DFT results

Within r2SCAN+U, Rb2V3O8 (P4bm) (remark: the magnetic order is undecided) is found to have a max. atomic moment of 0.66 Bohr magnetons, a net magnetization of 0.05 T and a FM stabilisation energy against the most favourable competing order of 0.0 meV per magnetic atom. Within r²SCAN, Ca5Bi3O (P63/mcm, #193) (remark: the magnetic order is undecided) is found to have a max. atomic moment of 0.04 Bohr magnetons, a net magnetization of 0.02 T, an absolute value of the spin polarization at EF of 26 % and a FM stabilisation energy against the most favourable competing order of 0.0 meV per magnetic atom. Sr5Mn5O13 (P4/m, #83) was studied in r2SCAN+rVV10, where its max. atomic moment equals 3.06 Bohr magnetons, its net magnetization equals 0.00 T and its FM stabilisation energy against the most favourable competing order equals -59 meV per magnetic atom. Ag8Cu8Hg7NiGe8S32 (C2, #5) was studied in r²SCAN, where its max. atomic moment equals 1.32 Bohr magnetons, its net magnetization equals 0.00 T and its FM stabilisation energy against the most favourable competing order equals -1 meV per magnetic atom. Within r2SCAN+U, Cs3EuCu4(SO4)8 (P1, #1) is found to have a max. atomic moment of 6.81 Bohr magnetons and a net magnetization of 0.24 T. Within r2SCAN+rVV10, HfMnAs (Pnma, #62) is found to have a max. atomic moment of 2.87 Bohr magnetons, a net magnetization of 0.00 T, an absolute value of the spin polarization at EF of 0.00 % and a FM stabilisation energy against the most favourable competing order of -9 meV per magnetic atom. Within r2SCAN+rVV10, FeAl15Sb12As4 (R3m) is found to have a max. atomic moment of 3.47 Bohr magnetons, a net magnetization of 0.00 T and a FM stabilisation energy against the most favourable competing order of -21 meV per magnetic atom. Cr2SiO4 (Fddd, #70) was studied in r²SCAN, where its max. atomic moment equals 2.88 Bohr magnetons, its net magnetization equals 0.00 T and its FM stabilisation energy against the most favourable competing order equals -220 meV per magnetic atom. Within r²SCAN, Zr8MnCu (P-3m1, #164) is found to have a max. atomic moment of 4.21 Bohr magnetons, a net magnetization of 0.00 T, an absolute value of the spin polarization at EF of 0.00 % and a FM stabilisation energy against the most favourable competing order of -54 meV per magnetic atom. Within r²SCAN, MgRuO4 (P21/c, #14) is found to have a max. atomic moment of 0.86 Bohr magnetons, a net magnetization of 0.00 T, an absolute value of the spin polarization at EF of 0.00 % and a FM stabilisation energy against the most favourable competing order of -39.7 meV per magnetic atom. PtIrO4 (Cmmm, #65) was studied in r²SCAN (remark: the magnetic order is undecided), where its max. atomic moment equals 0.38 Bohr magnetons, its net magnetization equals 0.00 T, its absolute value of the spin polarization at EF equals 0.00 % and its FM stabilisation energy against the most favourable competing order equals -3 meV per magnetic atom. Lu7ZrW8O32 (P1, #1) was studied in r2SCAN+U, where its max. atomic moment equals 0.83 Bohr magnetons, its net magnetization equals 0.10 T and its FM stabilisation energy against the most favourable competing order equals -3 meV per magnetic atom. SrCaCrNbO6 (Pc, #7) was studied in r2SCAN+U, where its max. atomic moment equals 2.38 Bohr magnetons, its net magnetization equals 0.00 T and its FM stabilisation energy against the most favourable competing order equals -17 meV per magnetic atom. Ti4CO (Imma, #74) was studied in r²SCAN (remark: the magnetic order is undecided), where its max. atomic moment equals 0.12 Bohr magnetons, its net magnetization equals 0.12 T, its absolute value of the spin polarization at EF equals 3 % and its FM stabilisation energy against the most favourable competing order equals 3 meV per magnetic atom. AlRuO4 (I41md, #109) was studied in r²SCAN, where its max. atomic moment equals 1.41 Bohr magnetons, its net magnetization equals 0.00 T and its FM stabilisation energy against the most favourable competing order equals -154 meV per magnetic atom. La4RhTe3 (P2/c, #13) was studied in r2SCAN+rVV10 (remark: the magnetic order is undecided), where its max. atomic moment equals 0.08 Bohr magnetons, its net magnetization equals 0.04 T, its absolute value of the spin polarization at EF equals 39 % and its FM stabilisation energy against the most favourable competing order equals 4 meV per magnetic atom.